At the r²SCAN level, CuIn5 (P4/mmm) shows a lattice constant a of 3.202 Å, a lattice constant c of 13.57 Å, a density of 7.610 g/cm³, a mean distance to the nearest neighbour of 3.009 Å, a shortest distance from In to its first shell of neighbours of 2.817 Å and a longest distance from In to its first shell of neighbours of 3.419 Å.